First-principles data

Calculations on the neutral gallium vacancy in ScGaAlN3 [#156] (24-atom host supercell) with HSE06 (remark: doubtful: the step to a band edge, which was taken from another method's bands, may not hold here) yield a calculated occupied-unoccupied gap of 0.000 eV.
With PBEsol, we obtain for tin substituting for gallium (site 1 of 2) in InGa2As3 [#8] (+0.8% biaxial strain in the (10-10) plane (cubic {211}), 25% Sn substitution) a calculated occupied-unoccupied gap of 0.000 eV.
With PBE+D3, we obtain for tin substituting for arsenic (site 2 of 2) in In4PAs3 [#38] (16.7% Sn substitution) a calculated occupied-unoccupied gap of 0.000 eV.
With LDA, we obtain for Hg substituting for Zn in ZnO [F-43m] (1 in 16) a calculated occupied-unoccupied gap of 0.511 eV.
Calculations on a neutral Zr-on-V antisite in ZrVF6 [I4/mmm] (32-atom cell) with HSE06 yield a calculated occupied-unoccupied gap of 0.000 eV, a cell spin magnetic moment of 1 Bohr magnetons and a maximum atom-resolved spin moment of 2.232 Bohr magnetons.
Calculations on mercury substituting for aluminum in InAlN2 [#122] (1 in every 10 substituted) with PBE+D3(BJ) yield a calculated occupied-unoccupied gap of 0.000 eV.
Calculations on antimony substituting for tellurium in CdHgTe2 [#115] (1 in every 16 substituted) with WC yield a calculated occupied-unoccupied gap of 0.000 eV.
With r2SCAN, we obtain for a neutral indium-on-antimony antisite in InGaPSb [#17] (32-atom host supercell) a calculated occupied-unoccupied gap of 0.000 eV.